Computed values

SrLaAg2Pb2 (P-3m1) was studied in optPBE-vdW, where its N(E) within ~0.2 eV of EF equals 0.500 states/eV per atom. Ti3S5Se (P3m1, #156) was studied in DFT-LDA, where its N(E) within ~0.2 eV of EF equals 0.642 states/eV per atom. Within GFN1-xTB (tight binding), Si5C3 (Amm2, #38) (under 16 GPa) is found to have a N(E) within ~0.2 eV of EF of 0.218 states/eV per atom. Within DFT (PBEsol), Ti5Te (Cmmm) is found to have a N(E) within ~0.2 eV of EF of 1.332 states/eV per atom, an arithmetic mean of the Voigt and Reuss shear moduli of 33.86 GPa, an isotropic Young's modulus in the Voigt–Reuss–Hill (VRH) scheme of 92.78 GPa, a Voigt-Reuss-Hill Poisson ratio ν_VRH of 0.370, a vL (polycrystal) of 5.259 km/s and a speed of sound (shear waves, polycrystal) of 2.387 km/s. Within MS0, calcium aluminum nitride (Ca3AlN3) (P4/mmm, #123) is found to have a N(E) within ~0.2 eV of EF of 0.306 states/eV per atom. Within DFT (PBEsol), SnGe3C2 (P3m1) (at 7.5 GPa) is found to have a N(E) within ~0.2 eV of EF of 0.197 states/eV per atom. Within TM, orthorhombic Cu2GeSe3 (biaxially strained by +1% in the (010) plane) is found to have a N(E) within ~0.2 eV of EF of 0.155 states/eV per atom. Within r2SCAN meta-GGA, Y4C2SbP (P-6m2, #187) (lattice fixed to that of Sc4C2SbP) is found to have a N(E) within ~0.2 eV of EF of 0.298 states/eV per atom. the Sr-Ag-In compound SrAgIn (Imm2, #44) was studied in HSE06 hybrid DFT, where its N(E) within ~0.2 eV of EF equals 0.434 states/eV per atom, its arithmetic mean of the Voigt and Reuss shear moduli equals 19.90 GPa, its isotropic Young's modulus in the Voigt–Reuss–Hill (VRH) scheme equals 51.12 GPa, its Voigt-Reuss-Hill Poisson ratio ν_VRH equals 0.285, its vL (polycrystal) equals 3.290 km/s and its speed of sound (shear waves, polycrystal) equals 1.805 km/s. Within r²SCAN+rVV10, yttrium indium nitride (Y3InN) (Pm-3m, #221) is found to have a N(E) within ~0.2 eV of EF of 0.390 states/eV per atom. the Li-Ni compound LiNi7 (Fm-3m, #225) was studied in DFT (PBEsol), where its N(E) within ~0.2 eV of EF equals 1.099 states/eV per atom, its spin polarization near EF equals -63.19 %, its arithmetic mean of the Voigt and Reuss shear moduli equals 95.56 GPa, its isotropic Young's modulus in the Voigt–Reuss–Hill (VRH) scheme equals 246.2 GPa, its C11 equals 266.4 GPa and its C12 equals 157.9 GPa. Within DFT (PBEsol), platinum arsenide (Pt2As) (Immm, #71) (lattice fixed to that of Ni2As) is found to have a N(E) within ~0.2 eV of EF of 0.348 states/eV per atom, an average vF of 8.000 10⁵ m/s, a polarization-averaged intraband plasma energy of 7.245 eV and a direction-averaged ρλ of 8.469 10⁻¹⁶ Ω m². the Sc-Ag-Zn compound Sc2AgZn (P4/mmm, #123) was studied in AM05, where its N(E) within ~0.2 eV of EF equals 0.851 states/eV per atom and its average vF equals 2.599 10⁵ m/s. the Ti-Rh-Sn compound TiRhSn (P6_3/mmc, #194) (lattice fixed to that of TiRhGe) was studied in r2SCAN meta-GGA, where its N(E) within ~0.2 eV of EF equals 0.582 states/eV per atom, its polarization-averaged intraband plasma energy equals 5.735 eV, its in-plane Drude plasma frequency equals 4.041 eV, its bare c-axis plasma frequency ωp,c equals 8.125 eV, its direction-averaged ρλ equals 8.780 10⁻¹⁶ Ω m² and its in-plane ρ0 × λ (⊥ c) equals 17.64 10⁻¹⁶ Ω m². Within r²SCAN-L, the Zr-Ni-Cu compound ZrNi2Cu (I4/mmm, #139) is found to have a N(E) within ~0.2 eV of EF of 0.431 states/eV per atom and an average vF of 4.300 10⁵ m/s. Within DFT-LDA, the Sc-Rh-Au compound ScRhAu2 (P4/mmm, #123) is found to have a N(E) within ~0.2 eV of EF of 0.167 states/eV per atom. the Ru-Ag-Zn-Sn compound RuAgZnSn (F-43m, #216) was studied in HSEsol, where its N(E) within ~0.2 eV of EF equals 0.450 states/eV per atom and its average vF equals 7.204 10⁵ m/s. Within rSCAN, titanium tin nitride (Ti2SnN) (R-3m, #166) is found to have a N(E) within ~0.2 eV of EF of 0.690 states/eV per atom and an average vF of 3.967 10⁵ m/s. Within optB88-vdW, Hf3Se4Te2 (C2/m, #12) (biaxially strained by -3% in the (100) plane) is found to have a N(E) within ~0.2 eV of EF of 0.161 states/eV per atom, a strain energy Es of 12.09 meV per atom and an average of the two in-plane principal stresses (tension taken as positive) of -2.073 GPa. the Zn-Y-Ga-Sn compound ZnYGaSn (Pmmm, #47) was studied in vdW-DF3-opt2, where its N(E) within ~0.2 eV of EF equals 0.447 states/eV per atom. Within OFR2, the W-Mo-Al compound WMoAl2 (Cmmm, #65) is found to have a N(E) within ~0.2 eV of EF of 0.598 states/eV per atom and an average vF of 6.664 10⁵ m/s. Within r2SCAN meta-GGA, TiCoAl (I4mm) is found to have a N(E) within ~0.2 eV of EF of 0.922 states/eV per atom, an average vF of 2.217 10⁵ m/s, a polarization-averaged intraband plasma energy of 3.391 eV, an in-plane Drude plasma frequency of 3.293 eV, a bare c-axis plasma frequency ωp,c of 3.579 eV and a direction-averaged ρλ of 13.02 10⁻¹⁶ Ω m². Cu2CdPbS2Se2 (C2, #5) ([010]–[100] shear strain: +3.6%) was studied in r²SCAN+SOC, where its N(E) within ~0.2 eV of EF equals 0.217 states/eV per atom. Within r2SCAN meta-GGA, the Pt-Cd-Cu compound Pt2CdCu (P4mm, #99) (lattice fixed to that of Pt2AuCu) is found to have a N(E) within ~0.2 eV of EF of 0.427 states/eV per atom, an average vF of 7.737 10⁵ m/s, a polarization-averaged intraband plasma energy of 6.902 eV, an in-plane Drude plasma frequency of 7.317 eV, a bare c-axis plasma frequency ωp,c of 5.987 eV and a direction-averaged ρλ of 8.426 10⁻¹⁶ Ω m². Within DFT-LDA, Ti2NbZn (I4/mmm) is found to have a N(E) within ~0.2 eV of EF of 1.056 states/eV per atom and an average vF of 2.817 10⁵ m/s. yttrium ruthenium silicide (YRuSi) (P4/nmm, #129) (lattice fixed to that of YNiSi) was studied in r2SCAN meta-GGA, where its N(E) within ~0.2 eV of EF equals 0.659 states/eV per atom, its polarization-averaged intraband plasma energy equals 3.699 eV, its in-plane Drude plasma frequency equals 3.692 eV, its bare c-axis plasma frequency ωp,c equals 3.713 eV, its direction-averaged ρλ equals 14.47 10⁻¹⁶ Ω m² and its in-plane ρ0 × λ (⊥ c) equals 14.19 10⁻¹⁶ Ω m². In2PSb (R3m, #160) (under 1.5 GPa) was studied in DFT-LDA, where its N(E) within ~0.2 eV of EF equals 0.047 states/eV per atom. the Zr-Nb-Mo compound ZrNbMo4 (P-3m1, #164) (lattice fixed to that of WNbMo4) was studied in r2SCAN meta-GGA, where its N(E) within ~0.2 eV of EF equals 0.610 states/eV per atom. Within PBEsol+SOC, potassium barium titanium oxide (KBaTi2O6) (Fm-3m, #225) is found to have a N(E) within ~0.2 eV of EF of 0.547 states/eV per atom and a highest spin magnetic moment among all atomic sites of 0.019 Bohr magnetons. Within r²SCAN+rVV10+SOC, the Ir-Ag-Cu-Al compound IrAg2CuAl4 (P3m1, #156) (+0.8% strain applied along the [11-20] axis) is found to have a N(E) within ~0.2 eV of EF of 0.226 states/eV per atom. Within HSE06 hybrid DFT, hafnium telluride (HfTe2) (I4/mmm, #139) is found to have a N(E) within ~0.2 eV of EF of 0.954 states/eV per atom. Within optB88-vdW, Mo2Si3C5 (R3m, #160) (-1.5% axial strain along [0001] at fixed cross-section) is found to have a N(E) within ~0.2 eV of EF of 0.332 states/eV per atom.